{"compound": "VTiO₄", "space_group": "Pc, monoclinic", "method": "DFT (PBE)", "DOS near EF (about ±0.4 eV) [states/eV per atom]": 0.360, "spin polarisation in the vicinity of the Fermi level [%]": 87.85, "largest local magnetic moment (spin contribution) [Bohr magnetons]": 0.942}
{"compound": "Ti4S2Se3Te3", "space_group": "P3m1", "system": "Sb substituting for Ti (next to 3 S and 3 Se), 6.25% Sb", "method": "rVV10", "DOS near EF (about ±0.4 eV) [states/eV per atom]": 0.635}
{"compound": "SnGe₅Si₂", "space_group": "R3m, rhombohedral", "system": "neutral Ge monovacancy (site 4 of 5), periodic cell with 32 atoms", "method": "GFN1-xTB (tight binding)", "DOS near EF (about ±0.4 eV) [states/eV per atom]": 0.260}
{"compound": "GaAl5PAs5", "space_group": "P3m1", "method": "DFT-LDA", "DOS near EF (about ±0.4 eV) [states/eV per atom]": 0.314}
{"compound": "PdCuFe₂N", "space_group": "P4/mmm, tetragonal", "method": "DFT (r2SCAN)", "DOS near EF (about ±0.4 eV) [states/eV per atom]": 0.503, "spin polarisation in the vicinity of the Fermi level [%]": -76.21, "largest local magnetic moment (spin contribution) [Bohr magnetons]": 2.916}
{"compound": "TaHfC₂", "space_group": "R3̄m, rhombohedral", "system": "neutral C monovacancy (next to 6 Hf), periodic cell with 32 atoms", "method": "DFT (PBEsol)", "DOS near EF (about ±0.4 eV) [states/eV per atom]": 0.272}
{"compound": "C2AsPTe", "system": "sheet", "method": "DFT-LDA", "DOS near EF (about ±0.4 eV) [states/eV per atom]": 0.231}
{"compound": "NiPtGeSi", "space_group": "P2₁/m, monoclinic", "method": "r2SCAN+rVV10", "DOS near EF (about ±0.4 eV) [states/eV per atom]": 0.352}
{"compound": "Ti₃HfN₄", "space_group": "Pm3̄m, cubic", "method": "DFT (PBEsol)", "DOS near EF (about ±0.4 eV) [states/eV per atom]": 0.400}
{"compound": "Ti₃TaSi₃Ge", "space_group": "Pmm2, orthorhombic", "system": "Nb incorporated on the Ti sublattice (site 1 of 3), 1/12 substitution", "method": "r2SCAN+SOC", "DOS near EF (about ±0.4 eV) [states/eV per atom]": 0.514}
{"compound": "rutile osmium dioxide", "system": "neutral interstitial B, periodic cell with 24 atoms", "method": "DFT (r2SCAN)", "DOS near EF (about ±0.4 eV) [states/eV per atom]": 0.393}
{"compound": "Pt₃IrSi₄", "space_group": "Pm, monoclinic", "method": "RPBE", "DOS near EF (about ±0.4 eV) [states/eV per atom]": 0.229}
{"compound": "Zn₅AgNi₄", "space_group": "P4/mmm, tetragonal", "method": "WC", "DOS near EF (about ±0.4 eV) [states/eV per atom]": 0.384}
{"compound": "inverse perovskite InLa₃N", "method": "WC", "DOS near EF (about ±0.4 eV) [states/eV per atom]": 0.510}
{"compound": "Ge₂SiC", "space_group": "P4̄m2, tetragonal", "method": "r2SCAN+D3(BJ)", "DOS near EF (about ±0.4 eV) [states/eV per atom]": 0.057}
{"compound": "ZrHfN2", "space_group": "P4/mmm", "system": "neutral N vacancy (next to 4 Hf and 2 Zr), 32-atom cell", "method": "DFT (PBEsol)", "DOS near EF (about ±0.4 eV) [states/eV per atom]": 0.334}
{"compound": "WReS4", "system": "sheet", "method": "DFT-LDA", "DOS near EF (about ±0.4 eV) [states/eV per atom]": 0.384}
{"compound": "NbSiC₂", "space_group": "P6₃mc, hexagonal", "system": "neutral Nb monovacancy, periodic cell with 32 atoms", "method": "DFT-LDA", "DOS near EF (about ±0.4 eV) [states/eV per atom]": 0.328}
{"compound": "NbTaTi₂B₈", "space_group": "Pmmm, orthorhombic", "method": "DFT (PBEsol)", "DOS near EF (about ±0.4 eV) [states/eV per atom]": 0.248}
{"compound": "GeSiCSn", "space_group": "P63mc", "system": "In substituting for Ge, 1 in 8", "method": "DFT (r2SCAN)", "DOS near EF (about ±0.4 eV) [states/eV per atom]": 0.096}
{"compound": "Pt₂NbSi₃", "space_group": "Pmc2₁, orthorhombic", "system": "Zn incorporated on the Si sublattice (next to 1 Nb, 5 Pt and 2 Si), 1/12 substitution", "method": "r2SCAN+D3(BJ)-ATM+SOC", "DOS near EF (about ±0.4 eV) [states/eV per atom]": 0.375}
{"compound": "PtSnSe₄", "space_group": "P3̄m1, trigonal", "method": "PBE+D3(BJ)", "remark": "doubtful: it relaxed to a cell whose proportions differ from the given one's by over 8%", "DOS near EF (about ±0.4 eV) [states/eV per atom]": 0.213}
{"compound": "Ru₂SrBaO₆", "space_group": "Amm2, orthorhombic", "system": "N incorporated on the O sublattice (site 2 of 4), 1/18 substitution", "method": "DFT (PBE)", "DOS near EF (about ±0.4 eV) [states/eV per atom]": 0.524, "spin polarisation in the vicinity of the Fermi level [%]": -2.05, "largest local magnetic moment (spin contribution) [Bohr magnetons]": 0.330}
{"compound": "FeSrCO₂", "space_group": "P4/mmm, tetragonal", "system": "N incorporated on the C sublattice, 16.7% N doping", "method": "DFT (PBEsol)", "DOS near EF (about ±0.4 eV) [states/eV per atom]": 0.401, "spin polarisation in the vicinity of the Fermi level [%]": -22.81, "total magnetization of the cell [Bohr magnetons]": 10.45, "largest local magnetic moment (spin contribution) [Bohr magnetons]": 1.959}